Computed values

HSE06-D3(BJ)//r2SCAN+rVV10 gives the reaction Al* + 3 F* + N2H4(g) → Al vacancy + AlF3(N2H4)(g) at a top Al atom (originally bonded to 6 F) on α-AlF3(01-12), six-coordinated site (surface area of 1.92 nm² per cell) (remark: not checked against measurements) an overall reaction energy, normalised to the number of atoms removed of 3.50 eV.
r2SCAN+rVV10 predicts that the etch reaction MgF2(s) + 2 CH3SH(g) → Mg(SCH3)2(g) + 2 HF(g) of MgF2 bulk phase (P42/mnm) has an overall reaction energy, normalised to the number of atoms removed of 5.79 eV.
HSE06-D3(BJ)//r2SCAN+rVV10 predicts that the reaction Hf* + 4 F* + Ga(NMe2)3(g) → Hf vacancy + HfF3(NMe2)(g) + GaF(NMe2)2(g) at a top Hf atom (originally bonded to 6 F) on HfF4(-111) facet (surface area of 1.78 nm² per cell) (remark: r2SCAN+rVV10 missed its lab check on which materials etch) has an overall reaction energy, normalised to the number of atoms removed of 3.15 eV.
RPBE//r2SCAN+rVV10 gives the reaction Zn* + 2 F* + 2 H2O(g) → Zn vacancy + Zn(OH)2(g) + 2 HF(g) at a top Zn atom (originally bonded to 5 F) on ZnF2(110) (1.65 nm² cell) (remark: r2SCAN+rVV10 missed its lab check on which materials etch) an overall reaction energy, normalised to the number of atoms removed of 2.45 eV.
RPBE//r2SCAN+rVV10 gives the etch reaction SnF4(s) + PEt3(g) → SnF4(PEt3)(g) of SnF4 bulk phase (I4/mmm) (remark: only r2SCAN+rVV10 has a lab check's verdict) an overall reaction energy, normalised to the number of atoms removed of -0.82 eV.
ωB97M-V//r2SCAN+rVV10 predicts that the reaction Zr* + 4 F* + H2(g) → Zr vacancy + ZrHF3(g) + HF(g) at a top Zr atom (originally bonded to 6 F; already out on the surface, 6.4 Å from its lattice site) on surface-fluorinated monoclinic ZrO2(-111) (F coverage: 18.0 atoms/nm²) (after surface restructuring, in a cell of 1.33 nm²) (remark: r2SCAN+rVV10 missed its lab check on which materials etch; the surface has many rebuilt forms, and lower ones may exist; the surface is metastable, as it has a lower form) has an overall reaction energy, normalised to the number of atoms removed of 4.65 eV.
ωB97M-V//r2SCAN+rVV10 gives the reaction Hf* + 4 F* + 3 C2H6(g) → Hf vacancy + HfF(C2H5)3(g) + 3 HF(g) at a top Hf atom (originally bonded to 6 F) on amorphous form of HfOF2 (surface area of 1.39 nm² per cell) (remark: r2SCAN+rVV10 missed its lab check on which materials etch; one site of one small amorphous model) an overall reaction energy, normalised to the number of atoms removed of 10.38 eV.
r2SCAN+rVV10 gives the etch reaction LaCl3(s) + 3 NH3(g) → La(NH2)3(g) + 3 HCl(g) of bulk LaCl3 (P63/m) an overall reaction energy, normalised to the number of atoms removed of 8.12 eV.
r2SCAN+rVV10 gives the reaction Mg* + 2 F* + SiCl4(g) → Mg vacancy + MgFCl(g) + SiFCl3(g) at a top Mg atom (originally bonded to 3 O and 3 F) on fluorinated MgO(111), with 13.1 F per nm² (1.22 nm² cell) (remark: this method missed its lab check on which materials etch) an overall reaction energy, normalised to the number of atoms removed of 6.40 eV.
RPBE//r2SCAN+rVV10 gives the reaction Fe* + 3 F* + SiCl4(g) → Fe vacancy + FeF2Cl(g) + SiFCl3(g) at a top Fe atom (originally bonded to 5 F) on FeF3(01-12) at its fivefold site (1.33 nm² cell) (remark: r2SCAN+rVV10 missed its lab check on which materials etch) an overall reaction energy, normalised to the number of atoms removed of 1.78 eV.